We ran r2SCAN+rVV10 on a lone W adatom on two epitaxial Ta monolayers strained to the in-plane lattice of the underlying Mo(110) (remark: the added element's arrangement is assumed) and found that its distance to the nearest Ta atom (at the easiest hop's saddle) is 2.44 Å, its height above the clean surface's outermost atom (at the easiest hop's saddle) is 1.85 Å, its Bader charge (at the easiest hop's saddle) is -0.50 e and its magnitude of its Hirshfeld spin moment (at the easiest hop's saddle) is 0.00 μB.